Ir (space group Fm-3m), free-standing 3.11 nm thick (111) film, 14 atomic layers, with 7.8 H atoms/nm² adsorbed in an ordered layer on the top face
functional: r2SCAN
remark: not checked against measurements
adsorption energy per H atom (against ½ H2, negative if bound, without zero-point energy): -0.52 eV

hydrogen-passivated Si(100)-2×1 surface with a single H on every dimer atom, Ga atom (in C2H6Ga; bonded to 2 C, and to Si of the surface) of reacted GaMe3 (split into C2H6Ga (on Si) and CH3 (on Si)), coverage = 0.85/nm2
functional: HSE06 ΔSCF on r²SCAN+rVV10 geometries
remark: not checked against measurements; other products may be lower
core-level Ga 2p3/2 binding-energy shift (relative to Ga bonded to 3 C in gaseous GaMe3): -1.18 eV

dissociation of adsorbed CH2CHCHCH2 into CH2CHCHCH* and H* on Al-terminated θ-CuAl2(001)
functional: RPBE//rev-vdW-DF2
activation barrier from the adsorbed reactant: 1.80 eV
energy of the transition state relative to the gas-phase reactant: 0.91 eV

wurtzite Al0.83Sc0.17N with charge-compensating vacancies on 2.08% of cation sites and 2.08% of N sites, zero stress, single Al39Sc8N47 SQS, monodomain state
functional: LDA
piezoelectric constant e33: 2.28 C/m²
piezoelectric constant e31: -0.67 C/m²
piezoelectric constant e15: -0.30 C/m²
piezoelectric constant e31,f of a clamped film: -1.85 C/m²

aqueous [Cu(NO3)2(H2O)2]⁻, tetrahedral, singlet, ligand bound by 2 O; ligand, in any protonation state: nitrate
functional: B3LYP-D4/C-PCM with 12 explicit outer waters
mean bond length from Cu to the ligand's O: 2.233 Å
mean bond length from Cu to water: 2.072 Å
number of hydrogen bonds donated to the outer waters: 2
number of hydrogen bonds accepted from the outer waters: 9

bare Ru(0001), C atom (in C8H24N4Ta; bonded to 3 H and N; one of 8 alike) of reacted Ta(NMe2)5 (split into C8H24N4Ta (on Ru) and C2H6N (on Ru)), coverage 0.99 per nm²
functional: RPBE ΔSCF on r²SCAN+rVV10 geometries
remark: its lab check passed, but had no case like this; other products may be lower
core-level C 1s binding energy (from the Fermi level, calibrated to one measured line): 285.61 eV

F on O's site in amorphous In-Ga-Zn oxide (In:Ga:Zn = 3:2:1), at an O site originally bonded to Ga at 1.87 Å, Zn at 2.04 Å, Zn at 2.09 Å, In at 2.10 Å
functional: HSE06 (relaxed in HSE06)
remark: a learned potential made the glass; not checked against measurements; one site in one model
reaction energy of filling the O vacancy (negative if favourable) (from ½F2, charge 0 when empty and +1 when filled, Fermi level at the conduction band minimum): -4.39 eV
reaction energy of filling the O vacancy (negative if favourable) (from ½F2, charge +2 when empty and +1 when filled, Fermi level at the conduction band minimum): -4.41 eV

amorphous Si3N4 with 4.3 NH2 and 4.3 NH per nm², reaction Mo(CO)6 → Mo(CO)5* + CO at a full inhibitor layer of hexafluoroacetylacetone (enol) (bound by Hhfac + NH2* → C5HO2F6* + NH3; 1.7 per nm²), 1.16 nm² cell, gas at 10 Pa
functional: transition-state theory on ωB97M-V//r²SCAN+rVV10
remark: not checked against measurements; its edge-sharing tetrahedra may be unusually reactive; one patch of a glass that a learned potential made; the slab has a lower form; with estimated vibrations
log10 of the net rate per site in s⁻¹, ignoring competing reactions (150 °C): -19.3
log10 of the net rate per site in s⁻¹, ignoring competing reactions (250 °C): -15.7
log10 of the net rate per site in s⁻¹, ignoring competing reactions (350 °C): -13.2